DFT results

crystal & symmetry & system & method & remark & result \\
\hline
Ru2CoCuAl2 & Cmmm, #65 & - & PBE & - & volume 12.9 Å³ per atom \\
TiRuSi & Pnma & (001) surface, 3.6 Å film & PBE & - & work function 3.91 eV \\
Ga3AlAs4 & P-4m2, #115 & Fe at the Ga position (FeGa) (site 2 of 2), +1% biaxial strain in the (001) plane, 1/12 doping & PBEsol & doubtful: the moment doesn't fit the electron count, so bands are partly filled on this k-mesh & net spin moment of the cell 3.593 μB; largest spin moment on one atom 2.719 μB \\
TiMoTe3Se & - & 2D form & PBE & - & density of states within about 0.4 eV of the Fermi level 0.645 states/eV per atom; energy of mixing from TiMoSe4 and TiMoTe4 as such sheets 7.076 meV/atom \\
Ag3HgLi12 & Pm-3m, #221 & - & PBE & - & volume 16.9 Å³ per atom \\
HfSTe & P3m1, #156 & - & optB88-vdW & - & density of states within about 0.4 eV of the Fermi level 0.167 states/eV per atom \\
YAgF4 & R-3m, #166 & (11-20) surface, film thickness 7.9 Å & HSE06 & - & ionization potential 7.55 eV \\
CeZnSbO & P4/nmm, #129 & (100) surface, film thickness 6.1 Å & PBEsol & - & mean distance to the nearest neighbour 2.425 Å; distance between the film's outermost nuclei 4.788 Å; shortest distance between two atoms 2.199 Å \\
SnCSi14 & P-42m, #111 & neutral vacancy on the Si sublattice (VSi) (site 5 of 5), simulation box of 32 atoms & HSEsol & - & theoretical gap between filled and empty levels 0.184 eV \\
TiGe3O8 & C2/m & N substituting for O (site 2 of 3), 12.5% N & PBEsol & - & lattice constant a 9.009 Å; lattice constant b 5.869 Å; lattice constant c 4.492 Å; mean distance from the doped site to its 3 nearest neighbours 1.944 Å; change in volume per atom 1.616 % \\
W3MoO12 & P4, #75 & - & PBEsol & - & lattice constant a 5.217 Å; lattice constant c 7.935 Å \\
Li2AgAl & F-43m, #216 & neutral vacancy on the Li sublattice (VLi) (next to 4 Ag and 4 Li), relative to the pure elements, supercell of 32 atoms & r2SCAN & doubtful & defect formation energy 1.34 eV \\
TiNbCN & P4/mmm, #123 & (110) surface, film thickness 8.7 Å & PET-MAD-S 1.6 (machine-learned potential) & - & surface energy 1.35 J/m² \\
HfSiC2 & R3m, #160 & (11-20) surface, film thickness 8.2 Å & PBE & doubtful: it includes the strain energy of another functional's geometry & surface energy 1.48 J/m² \\
AlIn3P4 & P-43m, #215 & - & r2SCAN & - & lattice constant a 5.794 Å \\
rhombohedral bismuth selenide & - & 2D form, 2-layer & PBE+D3 & - & electron affinity 5.08 eV \\
tungsten trioxide (WO3) & Cmcm, #63 & neutral vacancy on the W sublattice (VW), simulation box of 32 atoms & r2SCAN & - & mean outward shift of the defect site's first shell of neighbours -0.169 Å; largest shift of a host atom 0.762 Å \\
InGaN2 & R-3m, #166 & (10-10) surface, film thickness 4.6 Å & LDA & - & work function 5.31 eV \\
Ga2PAs & R3m, #160 & Si at the As position (SiAs) (site 1 of 2), 1/8 substitution & PBE & doubtful: it includes the strain energy of another functional's geometry & substitution energy 1.39 eV \\
Fe & I4/mmm & - & PBE & - & lattice constant a 2.418 Å; lattice constant c 3.684 Å \\
CaN2 & I4/mmm & B substituting for N, 1 in 16 & PBE & - & density of states within about 0.4 eV of the Fermi level 0.459 states/eV per atom \\
InBN2 & P-4m2 & - & PBE & - & highest zone-centre vibration of the computed cell 865.3 cm⁻¹ \\
thallium(I) oxide (Tl2O) & - & N at the O position (NO) in a sheet, 1/12 substitution & r²SCANh+D4 & - & electron affinity 3.76 eV \\
HfTi4N5 & R-3m, #166 & Ta at the Hf position (TaHf), 1/4 substitution & r2SCAN & doubtful & substitution energy 1.46 eV \\
Mn3Sn & P63/mmc, #194 & (0001) surface, film thickness 8.5 Å & r2SCAN & - & density of states within about 0.2 eV of the Fermi level 0.909 states/eV per atom; spin polarisation near the Fermi level -39.08 %; largest spin moment on one atom 3.518 μB \\
Zn2HfO4 & Fd-3m, #227 & - & MACE-MPA-0 (machine-learned potential) & - & shear modulus (Hill average) 45.55 GPa; Young's modulus (Hill average) 123.3 GPa; elastic constant C11 181.1 GPa; elastic constant C12 120.5 GPa; elastic constant C44 59.90 GPa; highest zone-centre vibration of the computed cell 703.5 cm⁻¹ \\
MgZn3O4 & Pm, #6 & neutral vacancy on the O sublattice (VO) (site 1 of 4), relative to the pure elements, supercell of 32 atoms & PBEsol & - & defect formation energy 4.30 eV \\
SnBi & - & thin film exposing the (001) face, approx. thickness 10 Å, Ga instead of the outermost Sn & PBEsol & - & work function 4.22 eV \\
CdSnCl6 & - & 2D form & PBE & - & ionization potential 7.98 eV \\
WMoN2 & Imm2 & (100) surface, 8.6 Å film & MACE-MPA-0 (machine-learned potential) & - & surface energy 2.15 J/m² \\
Ge3Si & R-3m, #166 & +1% biaxial epitaxial strain on (0001), i.e. {111} referred to the cubic parent cell & WC & - & theoretical gap between filled and empty levels 0.171 eV \\
MgZn2HgSe4 & Pmm2, #25 & S at the Se position (SSe) (next to 2 Hg and 2 Zn), 1/16 substitution & PET-OMat-S (machine-learned potential) & - & substitution energy -0.03 eV \\